Computed values

[PBE+U] monoclinic La₈Co₄O₁₇ [#5]: magnetic moment per atom = 0.3 μB per atom
[r²SCAN] Ba2NiWO6 [Fm-3m]: max. atomic spin moment m_s = 1.701 μ_B [expt.: ordered moment 2.3 μB (perovskite, for Ni, neutron diffraction)]
[DFT-LDA] zinc-blende InSb [F-43m]: incompressibility = 46 GPa [expt.: bulk modulus 47 GPa (zincblende)]
[PBE+D4] anti-Ruddlesden-Popper Ca₄Sb₂O, -2% equibiaxial strain in (001): strain energy per atom = 7.788 meV atom⁻¹, mean in-plane stress σ_∥ (positive = tensile) = -2.607 GPa
[r²SCAN] orthorhombic SrCl₂ [#58]: density ρ = 2.666 g/cm^3, ⟨d_NN⟩ = 2.897 Å, unit-cell parameter a = 6.607 Å, length of lattice vector b = 6.681 Å, unit cell dimension c = 4.473 Å, avg. NN distance at the Sr site (6 neighbors) = 2.903 Å [expt.: SrCl2 (Fm-3m): density 3.05 g/cm³ (given as specific gravity)]
[GGA-PBEsol] hexagonal Zr₆AlSiC₄ [#187]: mean atomic volume = 15 A^3/atom
[PET-OMat-S (machine-learned potential)] alpha-Sn [Fd-3m], -0.75% biaxial strain in the (001) plane: strain energy per atom = 0.695 meV atom⁻¹, mean in-plane stress σ_∥ (positive = tensile) = -0.388 GPa
[HSE] monoclinic ordered Hf₀.₂₅Ti₀.₇₅O₂ [#8]: calculated direct gap E_g,dir = 4.529 eV
[PBE+D3(BJ)] orthorhombic Mo₃ReS₈ [#44], under 3 GPa pressure: unit-cell parameter a = 3.106 Å, length of lattice vector b = 23.39 Å, unit cell dimension c = 5.397 Å, density ρ = 6.187 g/cm^3, ⟨d_NN⟩ = 2.384 Å, minimum distance from Re to its nearest neighbors = 2.367 Å
[MACE-MPA-0+D3(BJ) (machine-learned potential)] orthorhombic NaAlAsI [#69], -0.5% equibiaxial strain in (010): strain energy per atom = 0.305 meV atom⁻¹, mean in-plane stress σ_∥ (positive = tensile) = -0.375 GPa
[PET-OMat-S (machine-learned potential)] monoclinic CoNi₃Si₂ [#11], +1.2% equibiaxial strain in (001): mean atomic volume = 11 A^3/atom
[revPBE] orthorhombic MnCoNi₂ [#47]: near-Fermi-level density of states (DOS, window half-width ≈ 0.4 eV) = 1.222 states/eV per atom, max. atomic spin moment m_s = 2.842 μ_B
[GGA-PBEsol] orthorhombic MnFe₂Pt₄Ni₅ [#47]: magnetic moment per atom = 1.2 μB per atom
[MS2] trigonal Mo₂Ru₂NiSi₄ [#156]: near-Fermi-level density of states (DOS, window half-width ≈ 0.2 eV) = 0.621 states/eV per atom
[GGA-PBE] tetragonal ordered Hf₀.₇₅Zr₀.₂₅S₂ [#115]: unit-cell parameter a = 4.384 Å, unit cell dimension c = 12.82 Å, density ρ = 5.952 g/cm^3, ⟨d_NN⟩ = 2.535 Å
[DFT-LDA] orthorhombic ordered Hf₀.₅Zr₀.₅O₂ [#59], -0.5% uniaxial strain parallel to [100]: electron effective mass m* = 0.84 mₑ